First-principles data

Compound, Space group, System, Method, Remark, Result
"EtSH adsorbed on AlN(0001), with OH on three in four of the top Al atoms and H2O on the rest", -, "coverage 1.00 per nm², intact", RPBE-D3//r2SCAN+rVV10, "not checked against measurements; the slab has an unscreened polarization field; the surface is metastable, as it has a lower form", "adsorption energy, defined as E(adsorbate/surface) − E(surface) − E(free adsorbate) -0.43 eV"
CH3CH(CH3)N adsorbed on Al/Cu-terminated θ-CuAl2(101), -, -, RPBE//rev-vdW-DF2, the same calculation in rev-vdW-DF2 missed its lab check, "ΔE_form with CH4, NH3 and H2 gases as the energy reference 2.39 eV"
freestanding (110)-oriented rutile TiO2 (P42/mnm) film 4 cation layers thick, -, "2×1 cell, with 1 × (3 O replaced by 2 N) on each face per 38 Å² cell", r2SCAN+rVV10, not checked against measurements; the k-mesh can miss a band edge, ionisation energy (mean of both faces) 6.62 eV; electron affinity referenced to the mean vacuum level of the two surfaces 4.38 eV; computed band gap (counting any surface states) 2.24 eV
theta-Al2O3, C2/m, "Hf on Al's site next to N on O's site, charge -1, spin 1/2, on the Al site with 6 O at a mean 1.93 Å and the O site with 4 Al at a mean 1.93 Å, about Cs symmetry, nucleus: N with 3 Al at 1.80 to 1.95 Å and 1 Hf at 2.02 Å, part of the defect, 2.02 Å from the atom with the most spin", HSE06, -, ¹⁴N principal hyperfine coupling constant (smallest in magnitude) 0.28 MHz; ¹⁴N A-tensor eigenvalue of intermediate magnitude 0.60 MHz; principal ¹⁴N hyperfine coupling constant of largest magnitude 1.25 MHz; core-polarization correction to the ¹⁴N Fermi-contact hyperfine coupling 0.33 MHz
interstitial O near the a-HfO2/a-In2O3 interface, -, "3.1 Å into the amorphous HfO2 from interface 1, bonded to 3 Hf at charge 0, bonded to 3 Hf at charge -2", HSE06, one site in one model; a metastable level; includes a wider rearrangement of the stack; the defect moves or rebonds away from this site; not converged with the cell's size; its depth differs with its charge; this method missed its lab check; includes rebonding, "E − E_V of amorphous In2O3 for the vertical -1 → -2 transition 2.49 eV; reorganisation energy released in charge state -2 after vertical charge transition from -1 1.78 eV; 1D configuration coordinate offset ΔQ, charge states -1/-2 17.8 amu^½ Å"
hydroxylated m-HfO2(-111) with 2.3 terminal and 2.3 bridging OH groups per nm², -, "band of the Hf-O stretch of OH bonded to Al and Hf (one mode per cell) at the reacting site after the step O-H* + AlEt3 → O-AlEt2* + C2H6, 1.3 nm² cell", PBEsol, such values missed their lab check in r2SCAN+rVV10; the product may have lower forms, harmonic vibrational wavenumber ν̃ 420 cm⁻¹
initially clean Al(111) surface with Cl at a coverage of 14.5 × 10¹⁴ cm⁻², -, "recoil ejection of Al2Cl6 from the surface, kick along the outward normal to the group Al2Cl6 as a whole, which has 1 Al-Cl bond to the surface and whose Al lies 1.21 Å below the highest atom, 0.83 nm² cell at 0 K, one trajectory after a recoil of 4.544 eV, the departing fragment being the kicked atoms with any ligands that hung on them, less any that have broken away", r2SCAN molecular dynamics, the fragment may still share charge with the slab where its flight was stopped, rise of the departing fragment at 268.88 fs 3.54 Å; rise of the departing fragment at 315.63 fs 4.01 Å; rise of the departing fragment at 366.27 fs 4.51 Å
Ru(10-10) with 1.1 Cl per nm² on its terrace, -, "etch step *RuCl + *Cl → RuCl2(g) (the Ru is an adatom, and takes Cl from the terrace), 0.92 nm² cell", r2SCAN+rVV10, r2SCAN+rVV10's magnetism here may be an artefact; the open-shell product is less sure, ZPE correction to ΔE_r to the separated products -0.04 eV
the reaction HCOOH* → HCO* + OH* on Ir(111) precovered with 1.9 hfac per nm², -, "1.61 nm² cell, hfac: hexafluoroacetylacetonate", optB88-vdW//rev-vdW-DF2, "the same calculation in rev-vdW-DF2 missed its lab check on clean surfaces' barriers; the layer rearranges into a higher form than its reference, and a lower one may exist", reverse barrier referenced to the products adsorbed separately 0.35 eV
amorphous SiO2 with 4.1 F/nm², -, "ligand transfer F* + SiCl(CH3)3 → Cl* + SiF(CH3)3, which hands Cl to a top Si atom (originally bonded to 3 O and 1 F), 1.45 nm² cell", ωB97M-V//r2SCAN+rVV10 with a CCSD(T) cluster correction, "r2SCAN+rVV10 missed its lab check on barriers; one patch of a glass that a learned potential made; the surface is metastable, as it has a lower form", "barrier height measured from the adsorbed state 1.96 eV; saddle-point energy relative to the separated reactants 1.53 eV; energy barrier of the back reaction from the adsorbed products 1.57 eV; maximum energy climb along the path through desorption, from any state to a later one 1.96 eV"
the gas-phase protolysis SiHCl(CH3)2 + HCl → SiHCl2CH3 + CH4, -, -, transition-state theory with Eckart tunneling on r2SCAN-D4//ωB97X-D3(BJ), the same calculation in ωB97M-V missed its lab check on rates, log10 of the bimolecular rate constant in cm³/(molecule·s) at 100 °C (high-pressure limit) -32.8; log10 of the bimolecular rate constant in cm³/(molecule·s) at 200 °C (high-pressure limit) -28.7; log10 of the bimolecular rate constant in cm³/(molecule·s) at 300 °C (high-pressure limit) -26.0; log10 of the bimolecular rate constant in cm³/(molecule·s) at 400 °C (high-pressure limit) -24.1
dissociation of adsorbed MoO2I2 into adsorbed MoO2I and I on I-precovered Mo(110) (5.3 I atoms per nm²), -, 1.12 nm² cell, r2SCAN+rVV10//rev-vdW-DF2, "the same calculation in rev-vdW-DF2 missed its lab check on clean surfaces' barriers; the layer rearranges into a higher form than its reference, and a lower one may exist; no saddle, and the path may rise further", peak energy of the proposed reaction pathway with respect to the adsorbed reactant 0.64 eV; E_max(proposed path) − E(gas-phase reactant) -3.06 eV